DFT results

B2GP-PLYP-D3(BJ)//ωB97X-D3(BJ) gives the gas-phase dissociative electron attachment e⁻ + P(OMe)3 → P(OMe)2⁻ + OCH3 (remark: not checked against measurements) a thermochemical threshold Eth(0 K) of 3.42 eV.
DFT (PBEsol) predicts that polar orthorhombic (Pca21) HfO2 with Al on 6.25% of the cation sites and Ta on 6.25% of the cation sites ((001) film at 0% biaxial strain, one quasi-random Hf28Al2Ta2O64 cell, single domain, axis 1 the long one and 3 along the polarization as counted from fluorite) (remark: not checked against measurements) has a C44 of 86 GPa, a C55 of 78 GPa and a C66 of 120 GPa.